{"compound": "Ti6CO2", "space_group": "Pnnm", "system": "(001) surface plane, 4.4 Å film", "method": "DFT-r2SCAN", "density of states within about 0.2 eV of the Fermi level [states/eV per atom]": 0.765}
{"compound": "Pt4Ru5", "space_group": "I4/mmm", "method": "DFT-r2SCAN", "density of states within about 0.2 eV of the Fermi level [states/eV per atom]": 0.851}
{"compound": "In2Hf5", "system": "film, in (100) orientation,, about 13 Å thick ({211} on the underlying cubic axes), with Sc for the outermost Hf", "method": "DFT-HSE06", "density of states within about 0.2 eV of the Fermi level [states/eV per atom]": 0.723}
{"compound": "Sr3Au2Sn", "space_group": "P4/mmm", "method": "DFT-r2SCAN", "density of states within about 0.2 eV of the Fermi level [states/eV per atom]": 0.531, "shear modulus (Hill average) [GPa]": 21.17, "Young's modulus (Hill average) [GPa]": 54.11, "elastic constant C11 [GPa]": 68.52, "elastic constant C12 [GPa]": 23.56, "elastic constant C13 [GPa]": 29.20}
{"compound": "diiron trioxide", "space_group": "R-3c", "system": "(0001) surface plane, 6.6 Å film", "method": "WC", "density of states within about 0.2 eV of the Fermi level [states/eV per atom]": 0.809, "spin polarisation near the Fermi level [%]": -92.16, "largest spin moment on one atom [μB]": 3.340}
{"compound": "GaMn2W", "space_group": "P4/mmm", "system": "(110) surface plane, 6.3 Å film", "method": "DFT-PBEsol", "density of states within about 0.2 eV of the Fermi level [states/eV per atom]": 0.877, "spin polarisation near the Fermi level [%]": -56.49, "largest spin moment on one atom [μB]": 1.897}
{"compound": "SrIr2Si2", "system": "(100) film, about 8 Å thick (on the ordered crystal's own axes)", "method": "DFT-PBEsol", "density of states within about 0.2 eV of the Fermi level [states/eV per atom]": 0.564}
{"compound": "RuTi2", "space_group": "I4/mmm", "system": "(100) surface plane, 7.6 Å film", "method": "DFT-PBEsol", "density of states within about 0.2 eV of the Fermi level [states/eV per atom]": 1.045}